DFT results

According to r2SCAN+D3(BJ), C$_{2}$H$_{6}$Hg$_{2}$O$_{6}$Te$_{2}$ (C2/c) (pressure: 6 GPa) has a hole mass (harmonic mean over directions) of 1.220 m_e.
According to HSE12s, CrHfCN (Imma) has a magnetic moment of 0.71 μB per atom.
According to DFT-HSE06, Fe7 Ni3 (C2/m) (remark: doubtful: it includes the strain energy of another functional's geometry) has a formation energy of 0.02 eV per atom.
At the optB88-vdW level, Mo1 Pt2 (Immm) (+2% biaxial strain in (010), no Poisson relaxation) shows a calculated band gap of 0.00 eV.
According to optB88-vdW, In3 Mg2 (R$\bar{3}$m) has a calculated band gap of 0.00 eV.
According to HSEsol, beta-O (R$\bar{3}$m) (+2% biaxial strain in (0001), no Poisson relaxation) (remark: doubtful) has a hole mass (harmonic mean over directions) of 5.102 m_e.
At the DFT-r2SCAN level, Co6 Mg1 Sc1 Ti4 (I4/mmm) (pressure: 5 GPa) shows a magnetic moment of 0.26 μB per atom.
According to DFT-PBEsol, Au1 Cu3 Sr4 (Pmm2) has a volume of 27.4 Å³ per atom.
According to DFT (LDA), As6 Ga3 In4 Sb1 (R3m) (remark: doubtful: it includes the strain energy of another functional's geometry) has a formation energy of -0.21 eV per atom.
At the DFT-r2SCAN level, Ga5 Mn4 Ni1 (P4/mmm) shows a magnetic moment of 1.14 μB per atom.
At the DFT-r2SCAN level, Re3P (I-4) shows a density of states within about 0.4 eV of the Fermi level of 0.600 states/eV per atom, an elastic constant C11 of 193.6 GPa, an elastic constant C12 of 520.1 GPa, an elastic constant C13 of 240.2 GPa, an elastic constant C33 of 132.7 GPa and an elastic constant C44 of 76.49 GPa.
According to r2SCAN+rVV10, Cd1 Mg2 O4 Pb1 (Pmm2) has an onset of strong absorption (10 per μm) of 2.651 eV, a reflectance at 589 nm of 16.25 %, a refractive index at 589 nm of 2.351, an extinction coefficient at 589 nm of 0.014, a refractive index at 193 nm of 1.811 and an extinction coefficient at 193 nm of 1.067.